DFT (r2SCAN) gives the N_O–N_O center in cuprite (Cu2O) (charge -1, D2d symmetry, atom: the other of the defect's two N, with 4 Cu as neighbours) (remark: a nearby empty level may soften the modes too much) an Einstein wavenumber ν̃_E in the stiffest direction with the remaining atoms held fixed of 651 cm-1, a middle principal Einstein frequency of the atom with the rest of the lattice held fixed of 648 cm-1 and a ν̃_E (softest axis, all other atoms fixed) of 627 cm-1.

hybrid DFT (HSE06) gives W_i in monoclinic ordered Ga0.125Al0.875N (Cm, monoclinic) (ordered alloy) (remark: a lower state may be missing; spin-orbit coupling matters here, and is left out; less sure for a partly filled d or f shell; a charge may not be stable; an unsure finite-size correction; the host's gap may be too narrow; this method missed its lab check) an ε(5+/4+) − Ev of 0.19 eV and an Ec − ε(5+/4+) of 5.03 eV.

ωB97M-V/SMD//B3LYP-D4 with no outer waters and a literature proton hydration energy gives the aqueous half-reaction [Ru(C2H3N3)(H2O)5]³⁺ + e⁻ ⇌ [Ru(C2H3N3)(H2O)5]²⁺ (ligand, in any protonation state: 1,2,4-triazole) (remark: this method missed its lab check; the method's mean absolute error on like measurements is 0.49 V) a standard redox potential (vs. SHE) of 1.03 V.

r2SCAN+rVV10 with HSE06 band edges predicts that Ge on P's site in zinc-blende InP (F-43m) (remark: a further charge may be stable; this method missed its lab check) has a highest stable charge state of 0.00 e and a q_min (lowest stable charge state) of -1 e.

DFT-PBEsol gives orthorhombic IrV2B2 (Pnnm, orthorhombic) (r²SCAN meta-GGA geometry, axes labelled b, a, c from longest to shortest) an areal ballistic conductance for transport normal to the (111) plane of 0.646 ×10¹⁵ S/m².

LDA on r2SCAN+rVV10 geometries predicts that a 180° domain wall on the (010) plane of Pca2_1 Hf0.5Zr0.5O2 (with the tetragonal pattern reversed and the polar layers in register, which is locally Pbca, cations ordered in planes that alternate along c, at -2% biaxial strain across the polar axis) (remark: not checked against measurements) has a domain wall formation energy (DWE) of -65.6 mJ/m² and an activation energy for concerted one-step motion of the full wall with oxygen crossing the cation plane of 202.1 mJ/m².

r2SCAN+rVV10 predicts that the etch step (*N)2(*NH)SiF + HF(g) + NH3(g) → (*N)(*NH)SiF2 + *NH + NH3(g) (HF breaking the Si-N back bond (to *N), with NH3 as the proton's relay) on β-Si3N4(0001) with 6.0 OH and 6.0 NH per nm² (1.50 nm² cell) (remark: the surface is metastable, as it has a lower form) has a ZPE correction to the activation energy from the adsorbed state of -0.01 eV, a ZPE correction to the transition-state energy relative to the separated reactants of 0.14 eV, a zero-point correction ΔE_ZPE to the adsorption energy of the co-adsorbed reactant pair of 0.15 eV and a ΔE_ZPE (separated reactants → separated products) of 0.11 eV.

r2SCAN ΔSCF gives Li on Zn's site next to Sn on Ga's site in InGaZnO4 (P2/m) (Ga and Zn ordered in rows, charge 0, atom: O with 1 Ga at 1.89 Å, 1 Zn at 2.01 Å, 1 Li at 2.08 Å and 1 Sn at 2.08 Å, 2.1 Å from the defect) (remark: such values missed their lab check) an O 1s XPS chemical shift vs. the equivalent site in the defect-free crystal of 0.24 eV, an O 1s core-level binding energy shift relative to the average over O sites in the perfect crystal of 0.31 eV, an initial-state term of ΔEB(O 1s) (defective minus perfect crystal, same site) of 0.20 eV and a final-state contribution to the O 1s core-level shift relative to the same site in the perfect crystal of 0.04 eV.

DFT-PBEsol predicts that a free-standing 1.25 nm diameter [111] nanowire of Pt (Fm-3m) (55 atoms per repeat) has a mean change in bond length after relaxation, relative to the as-cut structure of -1.0 % and a maximum transverse internuclear separation d_max in the wire of 11.0 Å.

B2GP-PLYP-D3(BJ)//ωB97X-D3(BJ) predicts that the Cl⁻ + WBr4⁺ ion-pair channel of gas-phase WClBr4 under electron impact (remark: not checked against measurements) has a thermochemical onset at 0 K of 6.91 eV.

CCSD(T)//PBE0-D3(BJ) predicts that the gas-phase reaction BHF2 → BHF + F (remark: not checked against measurements) has a bond dissociation enthalpy at 298 K of 719.6 kJ mol⁻¹.

transition-state theory with Eckart tunneling on ωB97M-V//ωB97X-D3(BJ) predicts that the gas-phase formation of Al(C2H5)2Cl and SiH2ClCH2CH3 from Al(C2H5)3 and SiH2Cl2 via ligand exchange (remark: not checked against measurements) has a log10(k∞/cm³ molecule⁻¹ s⁻¹) at 100 °C of -22.9, a log10(k∞/cm³ molecule⁻¹ s⁻¹) at 200 °C of -21.4, a log10(k∞/cm³ molecule⁻¹ s⁻¹) at 300 °C of -20.3 and a log10(k∞/cm³ molecule⁻¹ s⁻¹) at 400 °C of -19.6.